First-principles data

When Rh on Hf's site in monoclinic HfO2 (space group P21/c) (net spin 1 μB at charge 0 and 0 μB at charge -1) is calculated with DD-r2SCAN (remark: such values missed their lab check), the vertical emission energy for radiative electron capture at charge state 0 is 3.54 eV and the vertical optical ionization energy, electron to the conduction band, initial charge state -1 is 5.20 eV. We ran HSE06-D3(BJ)//r2SCAN+rVV10 on the reaction C5H7O2* + H2O → Hacac + OH* at a full inhibitor layer of acetylacetone (enol) (bound by Hacac + OH* → C5H7O2* + H2O; 3.1 per nm²) on amorphous Ta2O5 with 4.7 OH/nm² (1.27 nm² cell) (remark: r2SCAN+rVV10 missed its lab check on layers' densities and losses; one patch of a glass that a learned potential made; the slab has a lower form; the top comes before the co-reactant splits) and found that its activation energy from the adsorbed state is 0.50 eV and its ETS relative to the separated reactants is -0.02 eV. We ran r2SCAN + T-matrix and Boltzmann transport on Mg on Ga's site in zinc-blende GaSb (space group F-43m) (charge -1, no free-carrier scattering) (remark: this method missed its lab check on dopants that give free carriers; the defect's scattering is probably a little low) and found that its phonon thermal conductivity at 300 K and a defect density of 1 × 10¹⁷ cm⁻³ is 36.2 W/m·K, its phonon thermal conductivity at 300 K and a defect density of 1 × 10¹⁸ cm⁻³ is 35.9 W/m·K, its lattice thermal conductivity at 300 K for a defect concentration of 1 × 10¹⁹ cm⁻³ is 33.4 W/m·K, its 300 K lattice thermal conductivity at a defect density of 1E20 cm-3 is 22.6 W/m·K and its lattice thermal conductivity (LTC) with 1 × 10^21 defects/cm^3 at T = 300 K is 9.53 W/m·K. We ran r2SCAN on the (V_O + F_O) complex in α-Al2O3 (space group R-3c) (charge -1, atom: Al with 3 O at 1.96 to 2.12 Å and 1 Al at 2.46 Å, 1.2 Å from the defect) (remark: leaves out electrons in basins with no nucleus) and found that its ground-state q_Bader(Al) is 2.03 e and its change in Al Bader charge relative to the perfect crystal is -0.48 e. When an S atom (bonded to H and C, and to Si of the surface) of intact adsorbed MeSH on dried amorphous SiO2, with strained, exposed Si and 1.4 free OH per nm² (coverage 0.69 per nm²) is calculated with r2SCAN ΔSCF on r2SCAN+rVV10 geometries (remark: its lab check passed, but had no case like this; one small patch, and a learned potential made the glass; the surface is metastable, as it has a lower form), the EB(S 2p3/2) (adsorbate-free surface E_vac = 0, calibrated to one experimental line) is 171.19 eV. When a metal-ferroelectric-metal stack of (001)-oriented P4mm PbTiO3 and Pt(001) electrodes at zero bias (17 cation planes thick, ending in PbO, fcc Pt strained to fit the film, abrupt single-domain model, with Sr in place of all the outermost cations at its top interface, at the top electrode) is calculated with PBEsol on r2SCAN+rVV10 geometries (remark: the same calculation in r2SCAN+rVV10 missed its lab check; carriers spilled into the film in r2SCAN+rVV10, so barriers and fields reflect a pinned band edge, not the interface; includes any change in the interface's bonding), the change in electron Schottky barrier height on polarization reversal (P away from minus toward the electrode) is 1.63 eV. We ran rev-vdW-DF2//r2SCAN+rVV10 on the reaction Hf(NMe2)4 → C8H23HfN4* + H* (by C-H scission; Hf(NMe2)4 = tetrakis(dimethylamido)hafnium) at a full inhibitor layer of butyl(dimethylamino)dimethylsilane (bound by SiMe2(nBu)(NMe2) → SiC8H20N* + ½ H2; 2.0 per nm²), less one molecule per cell, on bare tungsten(110) (1.48 nm² cell) (remark: not checked against measurements) and found that its ETS relative to the separated reactants is 0.10 eV, its activation energy from the adsorbed state is 0.83 eV and its TS energy on the inhibited surface relative to that on the uninhibited surface, each at its best site is 3.14 eV. We ran LAK on r2SCAN geometries on an In atom (bonded to 5 O and 1 H; to 5 O without the defect; 1.88 Å from the defect) at an O vacancy holding one H (charge -1; as H on metal; the missing O was bonded to 3 In; nearest metals In at 1.9 Å, In at 2.0 Å, In at 2.2 Å, Zn at 3.0 Å and In at 3.1 Å) in amorphous InGaZnO4 (remark: such values missed their lab check, which had only other elements; a learned potential made the glass; it may ionize in a larger cell; metals trap two of the electrons, and in HSE06 such forms are almost never as stable as charge +1) and found that its QCC C_Q for In-115 is 154 MHz. When a two-atom system of uncharged Ni and Sb in free space (lowest electronic state found, head-on collision, by centre-of-mass energy) is calculated with scalar-relativistic r2SCAN (remark: not checked against measurements), the closest-approach distance at 1000 eV is 0.623 Å and the closest-approach distance at 3000 eV is 0.4497 Å. We ran LDA on r2SCAN geometries on the (0001) extrinsic stacking fault in hexagonal Zn (space group P63/mmc) (remark: not checked against measurements) and found that its planar fault energy is 197 mJ/m². We ran HSE06 on buckhornite (Pb2BiAuTe2S3) (r2SCAN structure, axes a < c < b) (remark: without dispersion, so weakly bound layers or chains may lie too far apart) and found that its Fermi velocity averaged over the Fermi surface is 9.71 ×10⁵ m/s. When F-43m SiGe containing 7.3×10²⁰ cm⁻³ of N_Si defects (3.12% of Si sites) (ordered alloy, periodic array of neutral dopants, at the undoped r2SCAN lattice, no spin-orbit coupling) is calculated with TASK on r2SCAN geometries (remark: not checked against measurements; one dopant per cell can't show mixed charge states), the number of delocalized host-band carriers per dopant atom is 0.00. When tBuNH2 adsorbed on β-Si3N4(0001) with 6.0 NH2 and 6.0 NH per nm² (coverage 0.67 per nm², intact) is calculated with r2SCAN+rVV10 (remark: not checked against measurements), the adsorption energy (negative if bound) is -0.51 eV. When loss of one I atom from adsorbed SiBrI3 to the surface, forming SiBrI2* and I*, on Si-terminated NbSi2(10-12) is calculated with rev-vdW-DF2 (remark: it probably has a faster way to split), the Si-I bond length in the transition state (breaking bond) is 2.76 Å, the transition-state imaginary-mode wavenumber with immobile slab atoms, sign dropped is 15 1/cm, the total net Bader charge of the adsorbed species in the TS geometry is -0.28 e and the ZPE correction to the forward barrier is -0.01 eV. When interstitial O in amorphous In-Ga-Zn oxide (In:Ga:Zn = 1:4:1) (charge 0, as a peroxide ion, with O bonded to Ga at 1.96 Å, In at 2.28 Å, and O bonded to Ga at 1.97 Å, Ga at 2.11 Å) is calculated with r2SCAN (remark: a learned potential made the glass), the d_O–O is 1.464 Å, the largest harmonic vibrational wavenumber with only the defect atoms free to move is 918 1/cm and the average Bader effective charge of the O in question is -0.71 e. We ran B2GP-PLYP-D3(BJ)//ωB97X-D3(BJ) on the gas-phase dissociative electron attachment e⁻ + Ru(EtCp)Me → RuMe + EtCp⁻ (remark: not checked against measurements) and found that its 0 K thermochemical limit for the reaction is 2.51 eV.